Compound  Space group  Method  Density of states within about 0.4 eV of the Fermi energy [states/eV per atom]
TaTi$_3$Si$_4$  No. 47  DFT (PBE)  0.606